Computed values

MgAl₂SiN₄ [Pmn2₁]; diffusion Monte Carlo on cohesion (with LDA's fixed nodes, against r2SCAN+rVV10); correction by diffusion Monte Carlo to the cohesive energy: -0.10 eV per atom
SiNF [Pca2₁]; diffusion Monte Carlo on cohesion (with LDA's fixed nodes, against r2SCAN); correction by diffusion Monte Carlo to the cohesive energy: 0.05 eV per atom
cubic strontium chloride; diffusion Monte Carlo on cohesion (with LDA's fixed nodes, against r2SCAN); correction by diffusion Monte Carlo to the cohesive energy: 0.06 eV per atom
RbCl4F5 [I4/m]; diffusion Monte Carlo on cohesion (with LDA's fixed nodes, against r2SCAN); correction by diffusion Monte Carlo to the cohesive energy: -0.11 eV per atom
CaAl₂C₂ [P3̄m1]; diffusion Monte Carlo on cohesion (with LDA's fixed nodes, against r2SCAN); correction by diffusion Monte Carlo to the cohesive energy: -0.07 eV per atom
NaI [P63/mmc]; diffusion Monte Carlo on cohesion (with LDA's fixed nodes, against r2SCAN); correction by diffusion Monte Carlo to the cohesive energy: 0.07 eV per atom
cristobalite-type BAsO4 [I-4]; diffusion Monte Carlo on cohesion (with LDA's fixed nodes, against r2SCAN+rVV10); correction by diffusion Monte Carlo to the cohesive energy: -0.05 eV per atom
Ba₆Si₂OS [R3̄]; diffusion Monte Carlo on cohesion (with LDA's fixed nodes, against r2SCAN+rVV10); correction by diffusion Monte Carlo to the cohesive energy: -0.36 eV per atom
Ca₂ZrS₄ [Cmmm]; diffusion Monte Carlo on cohesion (with LDA's fixed nodes, against r2SCAN+rVV10); correction by diffusion Monte Carlo to the cohesive energy: -0.30 eV per atom
Y9Sb7O24 [R3m]; diffusion Monte Carlo on cohesion (with LDA's fixed nodes, against r2SCAN); correction by diffusion Monte Carlo to the cohesive energy: 0.00 eV per atom
Be₁₅SiB₂C₆ [P4̄m2]; diffusion Monte Carlo on cohesion (with LDA's fixed nodes, against r2SCAN); correction by diffusion Monte Carlo to the cohesive energy: -0.31 eV per atom
Cs₅CBr₄ [P1̄]; diffusion Monte Carlo on cohesion (with LDA's fixed nodes, against r2SCAN); correction by diffusion Monte Carlo to the cohesive energy: 0.11 eV per atom
Cs4PH2I3 [Fmm2]; diffusion Monte Carlo on cohesion (with LDA's fixed nodes, against r2SCAN); correction by diffusion Monte Carlo to the cohesive energy: 0.11 eV per atom
Cs₇(CN)Br₆ [Cm]; diffusion Monte Carlo on cohesion (with LDA's fixed nodes, against r2SCAN); correction by diffusion Monte Carlo to the cohesive energy: 0.11 eV per atom
cesium cyanide (CsCN) [R3m]; diffusion Monte Carlo on cohesion (with LDA's fixed nodes, against r2SCAN); correction by diffusion Monte Carlo to the cohesive energy: 0.09 eV per atom
L-antimony(III) oxyfluoride; diffusion Monte Carlo on cohesion (with LDA's fixed nodes, against r2SCAN); correction by diffusion Monte Carlo to the cohesive energy: 0.03 eV per atom
B6As [Cmcm]; diffusion Monte Carlo on cohesion (with LDA's fixed nodes, against r2SCAN+rVV10); correction by diffusion Monte Carlo to the cohesive energy: -0.25 eV per atom
AlAsO4 [P3121]; diffusion Monte Carlo on cohesion (with LDA's fixed nodes, against r2SCAN); correction by diffusion Monte Carlo to the cohesive energy: 0.10 eV per atom
Ca₂(BO₃)F [Pnma]; diffusion Monte Carlo on cohesion (with LDA's fixed nodes, against r2SCAN); correction by diffusion Monte Carlo to the cohesive energy: -0.10 eV per atom
Cs₂SiH₆ [Fm3̄m]; diffusion Monte Carlo on cohesion (with LDA's fixed nodes, against r2SCAN); correction by diffusion Monte Carlo to the cohesive energy: 0.06 eV per atom
wurtzite-derived Mg₂SbN₃ [Cmc2₁]; diffusion Monte Carlo on cohesion (with LDA's fixed nodes, against r2SCAN); correction by diffusion Monte Carlo to the cohesive energy: 0.06 eV per atom
Si₂O₃S [P2₁]; diffusion Monte Carlo on cohesion (with LDA's fixed nodes, against r2SCAN+rVV10); correction by diffusion Monte Carlo to the cohesive energy: -0.07 eV per atom
silicon monobromide (SiBr) [P3̄m1]; diffusion Monte Carlo on cohesion (with LDA's fixed nodes, against r2SCAN); correction by diffusion Monte Carlo to the cohesive energy: 0.08 eV per atom
LiAsN₂ [I4̄2d]; diffusion Monte Carlo on cohesion (with LDA's fixed nodes, against r2SCAN); correction by diffusion Monte Carlo to the cohesive energy: 0.10 eV per atom
Ca₂Mg₇Al₃P₉ [P6₃]; diffusion Monte Carlo on cohesion (with LDA's fixed nodes, against r2SCAN); correction by diffusion Monte Carlo to the cohesive energy: -0.10 eV per atom
cesium strontium iodide (CsSrI₃) [Pnma]; diffusion Monte Carlo on cohesion (with LDA's fixed nodes, against r2SCAN); correction by diffusion Monte Carlo to the cohesive energy: 0.11 eV per atom
cristobalite-type phosphorus oxynitride [I2₁2₁2₁]; diffusion Monte Carlo on cohesion (with LDA's fixed nodes, against r2SCAN+rVV10); correction by diffusion Monte Carlo to the cohesive energy: -0.11 eV per atom
Mg₂Al₂C₂S [R3̄m]; diffusion Monte Carlo on cohesion (with LDA's fixed nodes, against r2SCAN+rVV10); correction by diffusion Monte Carlo to the cohesive energy: -0.20 eV per atom
Ba(IO3)2 [P-3]; diffusion Monte Carlo on cohesion (with LDA's fixed nodes, against r2SCAN); correction by diffusion Monte Carlo to the cohesive energy: -0.12 eV per atom
Mg₅Be₇As₈ [P2₁/m]; diffusion Monte Carlo on cohesion (with LDA's fixed nodes, against r2SCAN+rVV10); correction by diffusion Monte Carlo to the cohesive energy: -0.36 eV per atom
Se₂S [C2]; diffusion Monte Carlo on cohesion (with LDA's fixed nodes, against r2SCAN+rVV10); correction by diffusion Monte Carlo to the cohesive energy: -0.25 eV per atom
TeSeO₄ [Cc]; diffusion Monte Carlo on cohesion (with LDA's fixed nodes, against r2SCAN+rVV10); correction by diffusion Monte Carlo to the cohesive energy: -0.30 eV per atom